Calculated properties

r²SCAN+rVV10 predicts that a (111)-oriented Pd$_{2}$ScY surface in Fm$\bar{3}$m has a work function of 3.30 eV. PBE gives a (010)-oriented Ni$_{4}$Th$_{3}$ surface in Immm (non-spin-polarized) a surface energy of 0.88 J/m2. r²SCAN predicts that Al$_{7}$CuTh$_{4}$ in R$\bar{3}$m has a magnetic moment of 0.00 μB/atom. r²SCAN predicts that RaIr2Si2 in I4/mmm has a formation energy of -0.82 eV/atom. r²SCAN+rVV10 gives GaYBa$_{2}$Te$_{5}$ in Cmc2$_{1}$ a magnetic moment of 0.00 μB/atom. r²SCAN+rVV10 gives a (001)-oriented Pd$_{3}$SrCsSb$_{3}$ surface in C2/m a work function of 1.64 eV. PBE predicts that ZrCu$_{2}$Si in Fm$\bar{3}$m has a density of 6.96 g/cm³, an energy above competing phases of 353 meV/atom, a cohesive energy of 4.61 eV/atom and a states at Fermi level of 0.42 per eV per atom. VASP (PBE+U) gives Al$_{24}$Ga$_{12}$N$_{36}$:(C–Si) a level above the valence edge of 0.7196 eV, a log10 of the hole capture coefficient of -7.09 cm³/s and a radiative electron capture coefficient of 3.20 10⁻¹³ cm³/s. r²SCAN+rVV10 gives PdNaGe in P4/nmm a magnetic moment of 0.00 μB/atom. r²SCAN gives AuCsF$_{6}$ in R$\bar{3}$ a hole self-trapping energy of 0.48 eV and a depth of the self-trapped hole's level of 1.02 eV. r²SCAN gives La4In3Te in Pm-3m a largest atomic moment of 0.30 μB, a magnetisation of 0.04 T, a size of the spin polarisation at Fermi level of 4 % and a lead of parallel spins over the best other order of 16 meV per magnetic atom. VASP (RPBE) predicts that Pd3Au/Pd(111) at −2% strain, 60 °C has a d-band centre of -1.61 eV, a lowest exchange energy with the second layer of 0.42 eV, a CO adsorption energy of -1.49 eV and a CO coverage of 0.50 ML.